First-principles data

Q: What does r²SCAN+U give for MnHfO3 (space group R3c)?
A: The theoretical density is 7.76 g/cc and the signed distance to the hull of all other phases (positive above) is 15 meV per atom.

Task: estimate the r²SCAN+D4 result for HClO (space group P41).
Answer: atomic volume 19.7 Å3/atom

Task: estimate the r²SCAN+U result for Zr2MoO4(PO4)2 (space group Pbcn).
Answer: calculated energy band gap 3.66 eV

Q: What does PBE give for MoCr2C2 (space group Pnma)?
A: The B0 is 325 GPa.

Task: estimate the r²SCAN+U result for BiMnTeO6 (space group C2).
Answer: theoretical density 6.86 g/cc and signed distance to the hull of all other phases (positive above) -23 meV per atom

Q: What does r²SCANh give for SrBe4O5 (space group C2/c)?
A: The calculated Eg (direct) is 5.87 eV, the theoretical density is 3.56 g/cc and the signed distance to the hull of all other phases (positive above) is 26 meV per atom.

Task: estimate the r²SCAN result for NaMn3O4 (space group Pm-3m).
Answer: theoretical density 5.09 g/cc, signed distance to the hull of all other phases (positive above) 125 meV per atom, cohesive energy (E_coh) 4.63 eV per atom and total DOS at the Fermi energy 0.23 per eV per atom

Task: estimate the rev-vdW-DF2 result for TlBiSI2 (space group P21/m).
Answer: theoretical density 6.42 g/cc and signed distance to the hull of all other phases (positive above) 27 meV per atom